Computed values

When the gas-phase reaction AlH2(SiH3) → AlH + SiH4 is calculated with transition-state theory on PBE0-D3(BJ) (remark: not checked against measurements), the common logarithm of the unimolecular rate coefficient in the high-pressure limit (s⁻¹), 400 °C is -0.7.